DFT results

formula  space group  system  method  result
NaLaTi₂O₆ (sodium lanthanum titanate)  R32  -  HSE06  net magnetic moment μ 0.00 μ_B/atom
GaLa₄NaS₈  I4̄  -  r2SCAN+rVV10  ΔHf -2.00 eV/atom
W₆La₄O₂₃F  P1̄  -  HSE06  calculated band-gap energy 2.53 eV
Pd₄MnI  I4/mmm  (001)-oriented surface  r2SCAN  surface energy γ 0.08 J m⁻²
MnCuTeO₆  C2  (001)-oriented surface, on: cation  r2SCAN+U  Ead of H₂O on a metal(loid) cation -1.09 eV; Ead of NH₃ on a metal(loid) cation -1.56 eV; H₂O adsorption energy minus NH₃ adsorption energy on a metal/metalloid cation 0.47 eV
SnPdTe₃  R3̄m  -  r2SCAN+rVV10  bulk modulus 41 GPa
Al₂GaFeMn₂  P4/mmm  -  r2SCAN  shear modulus μ 66 GPa; Young's modulus 166 GPa
Sn₈Ga₁₁Mg₈As₂₇  I4̄  -  r2SCAN  shear modulus μ 30 GPa; Young's modulus 77 GPa
Be₆Zn₆CuTlS₁₄  R3  -  r2SCAN  ΔHf -0.92 eV/atom
AgS₃O₁₀  C2/c  -  r2SCAN  net magnetic moment μ 0.00 μ_B/atom
BiSbTeS2  Pnma  -  r2SCAN+D4  mean atomic volume 27.7 A^3/atom
Sn₄In₂Pd₆Cs₃  P3̄m1  -  r2SCAN+rVV10  shear modulus μ 7 GPa; Young's modulus 17 GPa
Ca₃V₂O₈ (tricalcium divanadate)  Fddd  -  r2SCAN  mean atomic volume 13.6 A^3/atom
Ge₂SiN₄  P2₁/m  -  r2SCAN  net magnetic moment μ 0.00 μ_B/atom
Na₈GdGa₅Ge₆O₂₄B₂H₈  P4̄  -  r2SCAN  shear modulus μ 18 GPa; Young's modulus 47 GPa
RhAsSe  P2₁3  H in an interstitial position  r2SCAN+rVV10, against HSE06's band edges  donor transition level below the conduction band minimum 0.24 eV; acceptor ionization energy ΔEA from the valence band edge 1.29 eV; distance of the deepest charge transition level from the closer band edge 0.24 eV; defect formation energy of interstitial hydrogen in the +1 charge state for EF at the top of the valence band 0.81 eV
Zr₃MgN₄  Pm3̄m  face: (3 1 1)  r2SCAN  weighted surface energy γ̄ (Wulff shape) 1.51 J m⁻²; dominant facet family's share of the equilibrium crystal shape (ECS) area 100 %; equilibrium crystal shape (ECS) flatness 1; elongation of the crystal's equilibrium form 1; sphericity of the Wulff shape 0.81; energy of formation for a particle 5 nanometres in size -1.649 eV/atom
Sn₈In₃₂HgS₃₁  P1  -  r2SCAN  density 4.90 g/cc; E_compound − E_competing phases 17 meV/atom; E_coh per atom 3.33 eV/atom
Na₃SbO  P1  (111)-oriented surface  r2SCAN  surface energy γ 0.35 J m⁻²
Sn₂Ir₃Lu  Imma  -  r2SCAN  net magnetic moment μ 0.00 μ_B/atom
FeTi11O24  Immm  -  r2SCAN+U  shear modulus μ 108 GPa; Young's modulus 280 GPa
CuNi₃ScThLa₂  Pmm2  -  r2SCAN  density 7.70 g/cc; E_compound − E_competing phases 34 meV/atom; E_coh per atom 4.76 eV/atom; total density of states (TDOS) at EF 0.70 per eV per atom
VBa₃Se₅  Pnma  -  HSE06  calculated minimum direct band gap 1.81 eV; calculated E_gap with SO coupling 1.78 eV
Zr₃Ba₄TeO₁₂  Im3̄m  -  r2SCAN  density 6.25 g/cc; E_coh per atom 6.21 eV/atom